crystal & space group & functional & atomic volume [Å3/atom] \\
\hline
Hg$_2$Mg$_2$BeSe$_3$Te$_2$ & Cm, monoclinic & r2SCAN & 27.9 \\
BaSrAl$_4$S$_4$Se$_4$ & C222, orthorhombic & PET-OMAD-S+D3(BJ) (machine-learned potential) & 24.4 \\